First-principles data

formula, case, method, remark, mean Z*aa(Ba) [e], average Born dynamical charge of Ba along b [e], average Born effective charge of Ba along the c axis [e], mean Z*aa(Er) [e], average Born dynamical charge of Er along b [e], average Born effective charge of Er along the c axis [e]
perovskite BaTiO3 with 2 Er substituting for Ti and 1 O vacancy per 8 formula units, "most favorable arrangement found, cell and ions relaxed, space group P1, referred to pseudo-cubic axes a ≤ b ≤ c", PBEsol on r2SCAN+rVV10 geometries, not checked against measurements, 2.72, 2.73, 2.85, 4.70, 4.72, 4.91